Within PBEsol, orthorhombic Al3NPAs in Imm2 (+1% uniaxial strain along [010], other dimensions held) is found to have an E_strain of 0.959 meV per atom and a σ_uniaxial (tensile > 0) of 1.841 GPa. orthorhombic ScSbO4 in Cmmm (+1.6% uniaxial strain along [010], other dimensions held) was studied in PET-OMat-S+D3(BJ) (machine-learned potential), where its E_strain equals 2.772 meV per atom and its σ_uniaxial (tensile > 0) equals 4.450 GPa.